Simulation summary

crystal; space group; functional; remark; energy of mixing from MgIn2S4 and MgAl2S4 in the Fd-3m structure [meV/atom]
ordered MgAl1.5In0.5S4; #166; DFT-HSE06; doubtful: it includes the strain energy of another functional's geometry; 13.69